TiNbW2N4 (Amm2), neutral N interstitial, 24-atom cell, from the pure elements
functional: WC
remark: doubtful: it includes the strain energy of another functional's geometry
formation energy: 3.62 eV